DFT (r2SCAN) run on VAl2Li3O6 in C2/m, monoclinic finished: largest atom-resolved magnetic moment = 1.52 Bohr magnetons, saturation magnetic polarisation J_s = 0.00 T, energy change from FM to the most stable non-FM ordering = -3 meV per magnetic atom
r²SCAN+rVV10 run on Ba2SiTe4 in P21/m, (10-1) surface finished: semilocal EA = 2.66 eV, IE (semilocal DFT) = 3.97 eV
DFT (r2SCAN) run on GaK3S3(10-2) slab in P2_1/c, monoclinic finished: surface energy per unit area = 0.29 J m⁻²
DFT (r2SCAN) run on β-PrZnPO in R-3m, (10-14) surface finished: surface energy per unit area = 0.68 J m⁻²
DFT (r2SCAN) run on BiSrO3 in P2_1/c, monoclinic, interstitial Se (remark: with the framework broken) finished: binding energy for single-Se insertion = -1.87 eV
DFT (r2SCAN) run on Ti8Ca7BaO24(114) slab in I-4m2, tetragonal finished: surface energy per unit area = 1.18 J m⁻²
DD-r²SCANH with spin-orbit coupling run on YInB2O6 in R-3, rhombohedral finished: calculated E_gap = 7.49 eV
optB86b-vdW run on ScSI in Pmmn, orthorhombic finished: density = 3.88 g cm⁻³, ΔE vs. competing phases = -8 meV atom⁻¹
DFT (r2SCAN) run on In4NiNd in Cmcm, orthorhombic finished: density = 8.18 g cm⁻³, ΔE vs. competing phases = 3 meV atom⁻¹, N(E_F) = 0.36 per eV per atom
DFT (r2SCAN) run on Mo3P(110) slab in C2/m, monoclinic finished: surface energy per unit area = 1.73 J m⁻²
r²SCAN+U, scaled to measurement run on Al2CaO4 in P2_1, monoclinic finished: E_em(Mn²⁺) from r²SCAN+U = 2.09 eV
r²SCAN+rVV10 run on Bi8Al15IrAs8 in C2, monoclinic finished: atomic volume = 26.6 A^3/atom
DFT (r2SCAN) run on Mo8Ta in I4/mmm, tetragonal finished: atomic volume = 15.9 A^3/atom
hybrid DFT (HSE06) run on La8Ga7CrO24 in P-1 finished: largest atom-resolved magnetic moment = 2.42 Bohr magnetons, saturation magnetic polarisation J_s = 0.07 T, energy change from FM to the most stable non-FM ordering = 0.0 meV per magnetic atom
DFT (r2SCAN) run on ZnSnBi2 in I-42d, (101) surface (remark: on the first side of (101), C next to Sn, H to Bi and Sn) finished: ΔE‡_diss(CH4*, r²SCAN) = 2.04 eV, r2SCAN activation energy for CH4 dissociation from the gas phase = 1.955 eV, E_ads(dissociated CH4, adjacent fragments, r2SCAN) = 1.27 eV, energy of the CH4 dissociation transition state with the r2SCAN functional = 1.96 eV
hybrid DFT (HSE06) run on CrScTeO6 in P-31c, trigonal finished: calculated E_gap = 4.20 eV